amorphous In-Zn oxide (In:Zn = 1:1), Zn atom (bonded to 4 O; 3.85 Å from the defect) at an O vacancy holding two H (charge 0; as two H on metals; the missing O was bonded to 3 In and 1 Zn; nearest metals Zn at 1.9 Å, In at 2.1 Å, In at 2.2 Å, In at 2.8 Å and In at 3.0 Å); HSE06 on r²SCAN geometries (remark: such values missed their lab check; a learned potential made the glass; the sign means little, as η is near 1); ⁶⁷Zn NMR quadrupolar coupling parameter C_Q -18.0 MHz
the aqueous cleavage of the Si-O bond of SiF3-OSi(OH)3 (a cluster model of SiO2) by H3PO4, 4 further explicit waters, etchant at 1 mol/L, associative path; PBE0-D3(BJ)/SMD//B3LYP-D4 (remark: this method missed its lab check); Int3 adduct free energy vs. free reactants (25 °C) 25.7 kJ/mol; relative Gibbs energy of intermediate 4 (adduct, 25 °C, separated reactants taken as zero) 40.0 kJ/mol; Gibbs free energy of the product complex relative to the separated reactants at 25 °C 16.1 kJ/mol
O2* dissociation to 2 O* on CH2CHCH2/Rh(211) at a coverage of 2.8 CH2CHCH2/nm², in-plane cell area 1.07 nm²; r²SCAN+rVV10//rev-vdW-DF2 (remark: the same calculation in rev-vdW-DF2 missed its lab check on clean surfaces' barriers; the slab's lower magnetic state isn't used); activation energy from the adsorbed reactant 0.36 eV; transition-state energy relative to that on the clean surface, both referenced to the gas phase 0.32 eV
rutile (titanium(IV) oxide), magnesium-on-titanium substitution neighboring a hydrogen interstitial defect, charge 0, spin 1/2, about C1 symmetry, nucleus: Ti with 6 O at 1.84 to 2.09 Å, 2.09 Å from the atom with the most spin; r²SCAN on HSE06 geometries (remark: this charge is never the stable one); ⁴⁷Ti quadrupolar coupling constant -19.9 MHz; net spin within the atom's Voronoi cell -0.021 electrons
baddeleyite-type hafnium(IV) oxide, barium-on-hafnium substitution neighboring a titanium-on-hafnium substitution, charge -3, spin 1/2, about C1 symmetry, nucleus: Hf with 7 O at 2.03 to 2.26 Å, 3.34 Å from the atom with the most spin; DD-PBE0 on HSE06 geometries (remark: hardly checked against measurements for such a metal; the isotropic part lacks core polarization); A_iso(¹⁷⁷Hf) 7.61 MHz; ¹⁷⁷Hf dipolar HFC A_dip (A∥ = A_iso + 2A_dip) 0.31 MHz
Si_W-V_Se defect pair in a free-standing 2H-WSe2 monolayer; r²SCAN+rVV10 (remark: such values missed their lab check); (2−/−) double acceptor level above the valence band 2.30 eV; (2−/−) double acceptor level below the conduction band -0.60 eV; Fermi-level position of the -1/-2 charge-state transition, with the vacuum level as zero -3.04 eV
Cu_2/TiN(111) with 1 ML O in the next-layer N sites and H bonded to 1/3 of the O, lowest-energy geometry found, no chemical reaction with the support; RPBE (remark: the same calculation in r2SCAN+rVV10 missed its lab check; the intact adatom is only metastable; an idealized termination); energy gain per atom on clustering of isolated adatoms (positive if clustering is favourable) 0.89 eV; reaction energy for cluster(N) → cluster(N−1) + isolated adatom, all adsorbed 1.77 eV
beta-carborundum, rhodium-on-silicon substitution, 3C polytype, charge 0, spin 1/2, about C3v symmetry, nucleus: C with 4 Si at 1.88 to 1.89 Å, 4.78 Å from the atom with the most spin, mean of 3 alike; PBEsol on HSE06 geometries; isotropic ¹³C hyperfine coupling constant 24.8 MHz; dipolar ¹³C hyperfine coupling constant T (A∥ = a_iso + 2T) 0.59 MHz; net spin within the atom's Voronoi cell 0.009 electrons
rock salt AlN with In on 8.33% of the cation sites and La on 8.33% of the cation sites, stress-free, one quasi-random Al40In4La4N48 cell; r²SCAN+rVV10 (remark: this method missed its lab check); ΔE vs. wurtzite (B4) 504.5 meV per formula unit
bimolecular gas-phase exchange TaH3I2 + AlH3 → TaH4I + AlH2I; collision-limit rate theory on PW6B95-D3(BJ)//ωB97X-D3(BJ) (remark: not checked against measurements; no saddle was found, and the real rate may be far lower; one step's saddle wasn't found in DFT; the pair may be trapped as a complex); common logarithm of an upper bound on the second-order rate coefficient in cm³ molecule⁻¹ s⁻¹ at 100 °C in the infinite-pressure limit -15.0; common logarithm of an upper bound on the second-order rate coefficient in cm³ molecule⁻¹ s⁻¹ at 200 °C in the infinite-pressure limit -13.6; common logarithm of an upper bound on the second-order rate coefficient in cm³ molecule⁻¹ s⁻¹ at 300 °C in the infinite-pressure limit -12.7; common logarithm of an upper bound on the second-order rate coefficient in cm³ molecule⁻¹ s⁻¹ at 400 °C in the infinite-pressure limit -12.0
adsorbate-free β-Si3N4(0001), O atom (in OH; bonded to H, and to Si of the surface; donating an H bond to N) of reacted HCOOH (split into OH (on Si) and CHO (on N and Si)), coverage 0.67 × 10¹⁴ cm⁻²; r²SCAN ΔSCF on r²SCAN+rVV10 geometries (remark: not checked against measurements; the surface is metastable, as it has a lower form; other products may be lower); binding-energy shift ΔE_b of the O 1s photoemission peak, taking O attached to both H and C in gas-phase HCOOH as zero -3.27 eV; O 1s CLS, initial-state component, relative to O bonded to H and C in HCOOH(g) -1.29 eV; O 1s final-state shift referenced to the O bonded to C and H in HCOOH(g) -1.98 eV
Au (gold) [Fm-3m, #225], substitutional zirconium; RPBE (remark: the same calculation in PBEsol missed its lab check); principal value of the isotropic elastic dipole tensor, P (positive = expansive) 2.4 eV
amorphous In-Ga-Zn-O (In:Ga:Zn = 1:4:1), O atom (bonded to 3 Ga; 3.34 Å from the defect) at interstitial H (charge -1; as H on metal; nearest metals Ga at 1.6 Å, Zn at 2.7 Å, Ga at 3.1 Å, Ga at 3.2 Å and Zn at 3.3 Å); LAK on r²SCAN geometries (remark: such values missed their lab check; a learned potential made the glass; usually not the lowest form at this charge); ¹⁷O quadrupole coupling C_Q (eQV_zz/h) 4.88 MHz
α-aluminum(III) oxide [R-3c, #167], silicon-on-aluminum substitution neighboring a zinc-on-aluminum substitution, charge -1, spin 1/2, about C1 symmetry, nucleus: O with 1 Si at 1.74 Å and 3 Al at 1.89 to 2.08 Å, 1.74 Å from the atom with the most spin; PBEsol on HSE06 geometries (remark: this charge is never the stable one; the sign means little, as η is near 1); eQV_zz/h at the ¹⁷O nucleus -2.90 MHz
a-Ga-Zn-O (cation ratio Ga:Zn = 1:5), Zn atom (bonded to 5 O; to 4 O without the defect; 2.73 Å from the defect) at interstitial H (charge -1; as a hydroxyl; nearest metals Zn at 2.4 Å, Zn at 2.6 Å, Zn at 2.7 Å, Zn at 2.7 Å and Zn at 2.7 Å); HSE06 on r²SCAN geometries (remark: such values missed their lab check; a learned potential made the glass; metals trap two of the electrons, and in HSE06 such forms are almost never as stable as charge +1; includes a lasting rearrangement of the glass); ⁶⁷Zn NMR quadrupolar coupling parameter C_Q -11.5 MHz
Al6Re [Cmcm, #63], native rhenium interstitial; PBEsol + transition-state theory with r²SCAN vibrations (remark: the same calculation in r2SCAN missed its lab check on diffusion in compounds; a lower path may exist); log10 of the defect diffusion coefficient along the a axis in cm²/s at 300 °C -13.9